First-principles data

Task: estimate the HSE12 result for BaLaMg4 [F-43m, cubic].
Answer: volume 31 Å³/atom

Task: estimate the PET-MAD-S 1.6 (machine-learned potential) result for kesterite-type copper zinc germanium sulfide.
Answer: volume 19 Å³/atom

Q: What does PBEsol give for CuNiScZn [F-43m, cubic]?
A: The volume is 14 Å³/atom.

Task: estimate the HSE06 result for NaLiCdO2 [C2/m] (+0.75% biaxial strain in the (001) plane).
Answer: volume 13 Å³/atom